Calculated properties

At the PET-OMAD-S (machine-learned potential) level, TaMoGe2Si2 (Cm) shows a G_VRH of 123.3 GPa and a Young's modulus (Voigt–Reuss–Hill average) of 298.4 GPa.
According to DFT-PBE, ordered Sn0.5Si0.5C (P3m1) (+2.4% biaxial strain in the (0001) plane) has a theoretical Eg (direct) of 1.599 eV.
At the DFT-PBEsol level, BaCaSn2O6 (P4/mmm) shows a CBM effective mass of 0.19 m_e.
At the PET-OMAD-S+D3(BJ) (machine-learned potential) level, NaPSSe (R3m) shows an average volume per atom of 19 Å³ per atom.
At the optB88-vdW level, Mg2CuGeO4 (Cm) shows an average volume per atom of 11 Å³ per atom.
According to mBJ, InAsO4 (Cmmm) has a CBM effective mass of 0.29 m_e.
According to DFT-r2SCAN, matlockite-type BaFI (P4/nmm) (-1.5% uniaxial strain along [110]) (remark: without LO-TO splitting) has a highest phonon wavenumber at q = 0 (without LO–TO splitting) of 251 1/cm.
At the PBE+U level, Ca3MnRhO6 (C2/c) shows a largest local spin magnetic moment μ_spin of 3.950 μB.